formula	space group	theory	net spin moment [Bohr magnetons per atom]
cubic NaGa4F12 (sodium gallium fluoride)	No. 204	r2SCAN meta-GGA	0.00
tetragonal Hf4Si3AsTe4	No. 111	DFT (PBEsol)	0.00